Nb3CuN [Pm-3m] / MACE-MPA-0 (machine-learned potential) / isotropic aggregate VP: 6.350 km/s / transverse wave speed cT in a polycrystalline solid: 2.791 km/s / Debye temperature (elastic): 381.5 K